DFT results

Formula, Space group, Case, Functional, Remark, Result
Ta2Mo2S5Se3, P3m1, "neutral Se vacancy (site 2 of 3), 48-atom cell", MVS, "doubtful: the cells may differ in a second way, such as a distortion that only some of them made, so their differences needn't come from the stated change", DOS within ~0.4 eV of E_F 0.379 states/eV per atom
YbCuSb, P63/mmc, "Zn substituting for Cu, 1 in 8", GGA-PBEsol, "doubtful: the average over energy may be far from the value at the Fermi level itself, and can even change the other way", DOS within ~0.4 eV of E_F 2.878 states/eV per atom
BaAgO2, P4/mmm, "Ca substituting for Ba, 12.5% Ca", v2-sregTM, -, DOS within ~0.4 eV of E_F 0.179 states/eV per atom
Mo6PtAg intermetallic, "Pm-3, no. 200", -, GGA-PBEsol, -, DOS within ~0.4 eV of E_F 0.902 states/eV per atom
Ta2PdAl3 intermetallic, "P63/mmc, no. 194", -, HSE06 hybrid DFT, -, DOS within ~0.4 eV of E_F 0.293 states/eV per atom
strontium palladium aluminum silicide (Sr2Pd3AlSi4), "C222, no. 21", "platinum atom occupying a palladium lattice site (5-fold site), 1 out of 9", HSE06 hybrid DFT, -, DOS within ~0.4 eV of E_F 0.300 states/eV per atom
Sc2HfFe9 intermetallic, "R-3m, no. 166", -, r2SCAN meta-GGA, -, DOS within ~0.4 eV of E_F 0.604 states/eV per atom; spin polarization near the Fermi level -11.64 %; highest spin magnetic moment among all atomic sites 2.355 Bohr magnetons
Ga6AlAsSb6, "R3m, no. 160", "neutral gallium vacancy (site 6 of 6), 42-atom supercell", GGA-PBEsol, -, DOS within ~0.4 eV of E_F 0.198 states/eV per atom
tantalum selenide (TaSe3), "P21/m, no. 11", -, HSE06 hybrid DFT, -, DOS within ~0.4 eV of E_F 0.122 states/eV per atom
YPd4P2, C2/m, -, HSE06 hybrid DFT, -, DOS within ~0.4 eV of E_F 0.289 states/eV per atom
SrCaMg4Ag2 intermetallic, "Pmm2, no. 25", -, LAK, -, DOS within ~0.4 eV of E_F 0.561 states/eV per atom
barium scandium iridium oxide (Ba3ScIr2O9), "P-3m1, no. 164", "potassium atom occupying a barium lattice site (site 1 of 2), 1 out of 6", MS-PBEl, -, DOS within ~0.4 eV of E_F 0.354 states/eV per atom; spin polarization near the Fermi level -19.92 %; M_tot per cell 6.981 Bohr magnetons; highest spin magnetic moment among all atomic sites 1.020 Bohr magnetons
SrPd12 intermetallic, "Immm, no. 71", "cadmium atom occupying a palladium lattice site (site 2 of 3), 1 out of 24", GGA-PBEsol, doubtful: it relaxed to a cell whose proportions differ from the given one's by over 8%, DOS within ~0.4 eV of E_F 1.215 states/eV per atom
Pd2AgCu5 intermetallic, "I4/mmm, no. 139", -, HSE06 hybrid DFT, -, DOS within ~0.4 eV of E_F 0.229 states/eV per atom
Pd7Ag5 intermetallic, "Pmm2, no. 25", "neutral silver vacancy (next to 5 Ag and 7 Pd), 36-atom supercell", HSE06 hybrid DFT, -, DOS within ~0.4 eV of E_F 0.546 states/eV per atom
antiperovskite Sc3InN, Pm-3m, -, vdW-DF3-opt2, -, DOS within ~0.4 eV of E_F 0.472 states/eV per atom